Simulation summary

compound; space group; method; result
cubic La3Mg; #221; DFT-PBEsol; "Poisson's ratio (Hill average) 0.247; longitudinal speed of sound in a polycrystal 3.243 km/s; transverse speed of sound in a polycrystal 1.879 km/s; elastic Debye temperature 196.2 K"
monoclinic Cu2MgO4Zn; #6; DFT-PBEsol; mean distance from the Cu site to its 4 nearest neighbours 1.949 Å